DFT results

According to PBEsol, the (100) surface of Rb2PdH4 (P42/mnm) (5.8 Å film) has a CBM depth below vacuum of 1.4 eV.